DFT results

| Crystal | Space group | Theory | Result |
|---|---|---|---|
| Li2BaF4 | P2 | r²SCAN | formation energy with respect to competing phases 52 meV/atom |
| FeVO4 | Cc, monoclinic | r²SCAN+U | formation energy with respect to competing phases 56 meV/atom |
| PmAg5Zn | P42/mmc, tetragonal | r²SCAN | formation energy with respect to competing phases 26 meV/atom; N(E_F) 0.44 per eV per atom |
| LiOsO4 | C2/m, monoclinic | r²SCAN+rVV10 | formation energy with respect to competing phases 61 meV/atom |
| Li4Ca3Si2N6 | P-1 | r²SCAN | formation energy with respect to competing phases 13 meV/atom |
| Co2Mn2OS3 | C2 | r²SCAN | formation energy with respect to competing phases 63 meV/atom |
| Co2AlSi2 | P3m1, trigonal | r²SCAN | formation energy with respect to competing phases -24 meV/atom; N(E_F) 0.27 per eV per atom |
| CaGaSiH | P3m1, trigonal | PBE | formation energy with respect to competing phases 32 meV/atom; cohesion energy 3.22 eV/atom |
| BaRuH8 | I-4m2, tetragonal | r²SCAN | formation energy with respect to competing phases -27 meV/atom |
| BeHAsO4·H2O | P1 | r²SCAN+rVV10 | formation energy with respect to competing phases 33 meV/atom |
| TlNiO3 | R3 | r²SCAN+U+rVV10 | formation energy with respect to competing phases 46 meV/atom |
| LiCuFe2TeS3 | P2221, orthorhombic | r²SCAN | formation energy with respect to competing phases 31 meV/atom |